DFT results

Within r²SCAN+rVV10, Rb₂KAg₃Bi₂ (R3̄m) is found to have an atomic volume of 33.2 Å³ per atom.